Computed values

1T-PtS2 (space group P-3m1), -3.6% biaxial strain in the (0001) plane, other dimensions held
functional: rev-vdW-DF2
mean distance to the nearest neighbour: 2.373 Å
shortest distance from Pt to its first shell of neighbours: 2.373 Å
longest distance from Pt to its first shell of neighbours: 2.373 Å